Simulation summary

BaGeAs2 (I-42d), (110) surface, 10.5 Å film / HSE06 / IP 4.32 eV
Ag2I6Te (P-31m), free-standing 2D crystal, thickness 1 layer / r2SCAN+D3(BJ) / computed energy gap 1.73 eV
InZnZr4 (C2/m) / PBEsol (remark: without LO-TO splitting) / ω_max(Γ) 206 cm⁻¹
As2NiSr (C2/c), phosphorus substituting for arsenic (4-fold site), 1 of 16 replaced / HSE06 / substitutional energy -0.07 eV
Mo5Nb6Pt (Immm), (0 0 1)-oriented surface, slab thickness = 13.5 Å / PBEsol / surface energy σ 3.09 J/m²
Cd3Mg2Te5 (C2), (1 0 0)-oriented surface, slab thickness = 10.2 Å / HSE03 / IP 5.61 eV
NaScIn2Cl6 (R3), neutral In interstitial, 30-atom cell / PBEsol (remark: doubtful) / M_tot per cell 0.333 μB / maximum site-projected spin moment 0.049 μB
HfSe3TeV (Pm) / r2SCAN+D3(BJ) / average volume per atom 24.1 Å^3/atom
Zr2AuB2 (Cmmm), (110) surface, 6.1 Å film / MVS / mean density of states in a window of roughly ±0.2 eV centred on EF 0.626 states/eV per atom
Cu3PSe4 (P-43m), neutral Se vacancy, 32-atom cell, from the pure elements / r2SCAN / formation energy E_f 1.37 eV
In4SbSe3 (I4/mmm), (1 0 0)-oriented surface, slab thickness = 8.8 Å / HSE06 / mean density of states in a window of roughly ±0.2 eV centred on EF 0.280 states/eV per atom
Co2CuSn2 (Pmma) / HSE06 (remark: doubtful) / bulk modulus B0 112 GPa